K₃TaO₈ [I4̄2m] by PBE (remark: doubtful: it includes the strain energy of another functional's geometry) → enthalpy of formation -1.40 eV/atom
Ge3HfF10 [Pmmm] by BLYP (remark: doubtful: it includes the strain energy of another functional's geometry) → enthalpy of formation -2.61 eV/atom
PbGe₂WO₈ [Cmm2] by LDA (remark: doubtful: it includes the strain energy of another functional's geometry) → enthalpy of formation -1.84 eV/atom
Sr₂NbTiO₆ [I4/m] by PBEsol → enthalpy of formation -3.12 eV/atom
YCoC₂ [Amm2] by RPBE (remark: doubtful: it includes the strain energy of another functional's geometry) → enthalpy of formation -0.41 eV/atom
AlBN2 [P3m1] by MACE-MPA-0 (machine-learned potential) (remark: doubtful: it includes the strain energy of another functional's geometry) → enthalpy of formation -0.56 eV/atom
SnS2 [I-42d] by SevenNet-l3i5 (machine-learned potential) (remark: doubtful: it relaxed to a cell whose proportions differ from the given one's by over 8%) → enthalpy of formation -0.32 eV/atom [measured: SnS2 (P-3m1): formation enthalpy = -153.6 kJ/mol (298 K)]
CaLa₂CrO₆ [R3̄] by PBEsol → enthalpy of formation -2.94 eV/atom
ZrMoGeSi₃ [Amm2] by WC → enthalpy of formation -0.40 eV/atom
ordered Cd₃Si₀.₅Ge₀.₅O [Imm2] by LDA (remark: doubtful: it includes the strain energy of another functional's geometry) → enthalpy of formation -0.14 eV/atom
ordered WTaS₁.₅Se₂.₅ [P3m1] by optB88-vdW → enthalpy of formation -0.86 eV/atom
ZnSeO₄ [F4̄3m] by SevenNet-0 (machine-learned potential) → enthalpy of formation -0.16 eV/atom [measured: ZnSeO4 (phase not stated): formation enthalpy = -674 kJ/mol, or -1.16 eV/atom]
Ni₃Cu₃Al₂ [P4̄m2] by PET-OMat-S (machine-learned potential) → enthalpy of formation -0.35 eV/atom
EuPd₆Si₆ [Ibam] by PBE+U → enthalpy of formation -0.63 eV/atom
ZrSiGe₂ [P3m1] by PBEsol → enthalpy of formation 0.35 eV/atom
ordered Sc₀.₇₅Ga₀.₂₅N [P6₃mc] by PET-OMAD-S (machine-learned potential) → enthalpy of formation -1.53 eV/atom
CdMn₃Te₄ [P3̄m1] by PET-OMat-S (machine-learned potential) (remark: not the ground state) → enthalpy of formation -0.14 eV/atom
SnC [R3m] by PET-MAD-S 1.6 (machine-learned potential) → enthalpy of formation 0.73 eV/atom
Ruddlesden–Popper Ba₃Zr₂O₇ by LAK (remark: doubtful: it includes the strain energy of another functional's geometry) → enthalpy of formation -3.49 eV/atom
SnZn₃O₄ [P3m1] by SevenNet-l3i5 (machine-learned potential) → enthalpy of formation -1.30 eV/atom
Ti₃AlB [Pm3̄m] by MACE-MPA-0 (machine-learned potential) → enthalpy of formation -0.40 eV/atom
BaCr₂Ta₂O₉ [Cmc2₁] by PBE+U → enthalpy of formation -2.92 eV/atom
BaLuAl₄Ge₄ [P2/m] by SevenNet-0 (machine-learned potential) → enthalpy of formation -0.36 eV/atom
Mg₃O₂S [P3̄m1] by PBE → enthalpy of formation -2.09 eV/atom